| crystal | system | theory | remark | core-level Zn 2p3/2 binding-energy shift (relative to the substrate's own line) [eV] |
|---|---|---|---|---|
| bare wurtzite ZnO(10-10) | surface Zn atom (bonded to 3 O, and to S of the adsorbate; level with the adsorbate-free surface's top heavy atom) beside intact adsorbed EtSH, coverage 0.75 per nm² | HSE06 ΔSCF on r²SCAN+rVV10 geometries | its lab check passed, but had no case like this; at best metastable, as a reacted form is lower | 0.33 |